PBEsol run on Mg2Zn4Se5Te (space group P3m1) finished: lowest optical phonon at the zone centre (negative if imaginary) = 22.87 cm⁻¹
PET-OMat-S (machine-learned potential) run on Zn6In2N (space group Fm-3m) finished: lowest optical phonon at the zone centre (negative if imaginary) = 42.12 cm⁻¹
HSE06 run on BaSr2NiO4 (space group C2/c) finished: lowest optical phonon at the zone centre (negative if imaginary) = -581.5 cm⁻¹
PET-OMAD-S (machine-learned potential) run on Al4PAs3 (space group R3m) finished: lowest optical phonon at the zone centre (negative if imaginary) = 55.62 cm⁻¹, mean lattice thermal conductivity at 300 K = 43.39 W/(m K), lattice thermal conductivity across the c axis at 300 K = 49.02 W/(m K), mean lattice thermal conductivity at 300 K with a single isotope of each element = 43.39 W/(m K)